compound & space group & method & remark & formation energy [eV/atom] & experiment \\
\hline
NaYIn2Cl6 & R3 & DFT (r2SCAN) & - & -1.87 & - \\
LaY3O4F4 & I4mm & DFT (PBEsol) & - & -3.90 & - \\
ordered K0.75Rb0.25MgBi & I4mm, no. 107 & PBEsol+D3(BJ) & doubtful: it includes the strain energy of another functional's geometry & -0.50 & - \\
Li3As & Fm-3m & RPA@r2SCAN & doubtful: it includes the strain energy of another functional's geometry & -0.79 & Li3As (P63/mmc): formation enthalpy = -340 kJ/mol \\
Ca2PtAu & Amm2 & hybrid DFT (HSE06) & doubtful: it includes the strain energy of another functional's geometry & -0.85 & - \\
Pt2As & I4/mmm & DFT-LDA & - & -0.13 & - \\
CaMg3 & Fm-3m, no. 225 & r2SCAN-L & - & -0.05 & - \\
ordered Sn0.5Ge0.5Pb3 & P3m1, no. 156 & DFT-LDA & - & 0.23 & - \\
Ru6Ge2Si & P-6 & hybrid DFT (HSE06) & - & -0.20 & - \\
GaW3 & Pm-3n, no. 223 & DFT (r2SCAN) & - & 0.05 & - \\
zinc-blende strontium oxide & F-43m, no. 216 & SevenNet-0 (machine-learned potential) & - & -2.64 & SrO (Fm-3m): formation enthalpy = -141.1 kcal/mol (298 K) \\
LaHI2 & P63/mmc, no. 194 & optB88-vdW & - & -1.72 & - \\
Al3RuMo2 & P63/mmc, no. 194 & revTPSS & doubtful: it includes the strain energy of another functional's geometry & -0.29 & - \\
reidite (ZrSiO4) & I41/a & DFT (PBEsol) & - & -3.21 & ZrSiO4 (zircon, I41/amd): formation enthalpy = -2023.8 kJ/mol, or -3.4959 eV/atom (298 K) \\
AlNb2Ta & P4/mmm, no. 123 & DFT (r2SCAN) & - & -0.20 & - \\
W4Ta & R-3m, no. 166 & OFR2 & - & -0.08 & - \\